First-principles data

NbW2 (Fd-3m) by r2SCAN (remark: doubtful: two programs disagree under PBEsol) → electron-phonon interaction constant lambda 1.120
LaOsSi3 (lanthanum osmium silicide) (I4mm), (001) plane strained biaxially by -1% by PET-OMat-S (machine-learned potential) (remark: without LO-TO splitting) → maximum zone-center phonon frequency (no LO-TO splitting) 393 cm⁻¹
Zn3CdMgSSe4 (Cm) by LDA → hole conductivity effective mass (directional harmonic mean) 0.277 m0
Lu7InO12 (Pm) by r2SCAN → E_f -3.48 eV per atom
NiFePt2Ca4N2 (I4/mmm) by PBEsol → density of states within about 0.2 eV of the Fermi energy 0.368 states/eV per atom, DOS spin polarization near EF -11.18 %, largest on-site spin moment 1.273 μ_B
Cd2MgBeTe2Se2 (Cmm2) by r2SCAN → cell volume per atom 28.0 Å^3/atom
Ca2In3GaTe8 (calcium indium gallium telluride) (Pm), (010) plane strained biaxially by +2.4% by optPBE-vdW → calculated Eg 0.67 eV
SnZn2SiN4 (I-4) by HSE06 → calculated Eg 2.79 eV
Al3PAsSb (P3m1) by PBEsol → stiffness matrix element C13 36.49 GPa, stiffness matrix element C33 134.9 GPa, stiffness matrix element C44 31.40 GPa, Poisson's ratio (Voigt–Reuss–Hill average) 0.272, empirical-model Hv 5.494 GPa, polycrystalline longitudinal sound velocity 5.724 km/s
Ti2NbSb (P4/mmm) by PBEsol → ρ × λ (directional average) 12.46 10⁻¹⁶ Ω m², bulk resistivity × MFP, basal plane 13.80 10⁻¹⁶ Ω m², out-of-plane (c-axis) ρλ product 10.42 10⁻¹⁶ Ω m², Poisson's ratio (Voigt–Reuss–Hill average) 0.279, polycrystalline longitudinal sound velocity 5.694 km/s, transverse elastic wave velocity in the polycrystal 3.153 km/s
Cd5Hg3S8 (cadmium mercury sulfide) (P3m1), (0001) plane strained biaxially by -3% by HSE06 (remark: without LO-TO splitting) → maximum zone-center phonon frequency (no LO-TO splitting) 309 cm⁻¹
CaBr3 (P-1), on the lattice of SrBr3 by LDA → calculated minimum vertical band gap 1.874 eV
Sr2LaFeO6 (strontium lanthanum iron oxide) (Fm-3m), with the lattice vectors of Ba2LaFeO6 by HSE06 → calculated Eg 2.08 eV
K2Sr2AsPO8 (Amm2) by r2SCAN (remark: without LO-TO splitting) → maximum zone-center phonon frequency (no LO-TO splitting) 1062 cm⁻¹
TiCu2Ga (P63/mmc) by r²SCAN+SOC → calculated Eg 0.00 eV
Ni2SnSb (R-3m), on the lattice of Au2SnSb by r2SCAN → calculated Eg 0.00 eV
Cu2ScAlS4 (copper scandium aluminum sulfide) (I-42m) by r2SCAN (remark: doubtful) → hole conductivity effective mass (directional harmonic mean) 1.444 m0
MoReS3Te (P3m1), at 3 GPa by r²SCAN+D3(BJ)-ATM → density of states within about 0.2 eV of the Fermi energy 0.370 states/eV per atom
B4P3Sb (P3m1), +1% uniaxial strain along [1-100] by r2SCAN → frequency of the lowest Γ-point optical mode (negative values denote imaginary frequencies) 110.3 cm⁻¹
MoPd2 intermetallic (Immm) by r2SCAN → cell volume per atom 14.8 Å^3/atom
Zn2Al2Se5 (zinc aluminum selenide) (P-3m1) by SevenNet-l3i5+D3(BJ) (machine-learned potential) (remark: without LO-TO splitting) → maximum zone-center phonon frequency (no LO-TO splitting) 456 cm⁻¹
Sc3NiAl3Si2 (P-62m) by r2SCAN → cell volume per atom 16.4 Å^3/atom
Al2In3P4Sb (R3m), (0001) plane strained biaxially by +1.5% by r²SCAN+rVV10 → cell volume per atom 25.5 Å^3/atom
Sb4O2S2TeSe (Cm) by r²SCAN+D3(BJ) → E_f -0.66 eV per atom